Calculated properties

LiYTi2O6 in R3, No. 146, +1% axial strain in the [11-20] direction / r²SCAN / computed band gap: 3.51 eV
Nb2Co3Cu in R-3m, No. 166, ε_biax = +1% in the (10-10) plane / r²SCAN / near-Fermi-level density of states (DOS, window half-width ≈ 0.2 eV): 1.268 states/eV per atom / strain energy per atom: 3.413 meV per atom / mean in-plane stress (negative in compression): 4.261 GPa
brannerite-type cadmium metavanadate in C2/m, No. 12 / PBEsol / computed band gap: 2.12 eV
Cu2MoCl6 in R-3, No. 148, ε_biax = +1.5% in the (0001) plane / PBEsol+DMFT / maximum long-time d-shell magnetic moment in the paramagnetic phase: 2.186 μB / largest instantaneous d-shell moment m_inst: 2.601 μB